Calculated properties

At the r²SCAN level, PbMnO3 (P63mc) shows a maximum local magnetic moment of 2.40 Bohr magnetons, a magnetization of 0.00 T and an energy gain of the FM state over the most stable alternative spin configuration of -129 meV per magnetic atom.